First-principles data

HISS predicts that N on O's site in amorphous InGaZnO4 (cooled at 270 K/ps) (at an O site originally bonded to Zn at 1.87 Å, Zn at 1.98 Å, In at 2.08 Å, In at 2.22 Å) (remark: a learned potential made the glass; not checked against measurements, and a related check on crystals missed; one site in one model) has an energy of the oxygen vacancy filling reaction with half a molecule of N2 (defect charge 0 unfilled and -1 filled, Fermi level at the conduction band minimum, negative if favoured) of -0.57 eV and an energy of the oxygen vacancy filling reaction with half a molecule of N2 (defect charge +2 unfilled and -1 filled, Fermi level at the conduction band minimum, negative if favoured) of -2.05 eV.